Simulation summary

Crystal  Space group  Case  Method  Result
WMo2Ni2  I4mm  -  DFT-PBEsol  density of states within about 0.2 eV of the Fermi level 0.370 states/eV per atom
CuGe4Se3Te2  I4mm  at 4 GPa  DFT-PBEsol  density of states within about 0.2 eV of the Fermi level 0.345 states/eV per atom
V4GaPb  P4/mmm  on the lattice of V4GaGe  DFT-PBEsol  density of states within about 0.2 eV of the Fermi level 0.680 states/eV per atom
rock-salt HgSe  Fm-3m  started as I4/mmm  MS2  density of states within about 0.2 eV of the Fermi level 0.491 states/eV per atom; mean Fermi velocity 6.270 10⁵ m/s; energy relative to the rocksalt structure 0.00 meV/atom
HfAlGe  Cmcm  -  MS2  density of states within about 0.2 eV of the Fermi level 0.423 states/eV per atom
ε-iron  -  +2% uniaxial strain along [1-100]  optB88-vdW  density of states within about 0.2 eV of the Fermi level 1.294 states/eV per atom; mean Fermi velocity 3.464 10⁵ m/s; energy relative to the unstrained cell 5.718 meV/atom; uniaxial stress, positive in tension 8.739 GPa
Co2Pt7  P-31m  -  DFT-PBEsol  density of states within about 0.2 eV of the Fermi level 1.127 states/eV per atom; spin polarisation near the Fermi level -37.97 %; largest spin moment on one atom 2.027 μB; orbital moment of the most magnetic element 0.043 μB
ZnNi5  Cmmm  -  optB86b-vdW  density of states within about 0.2 eV of the Fermi level 1.239 states/eV per atom; spin polarisation near the Fermi level -57.33 %; largest spin moment on one atom 0.418 μB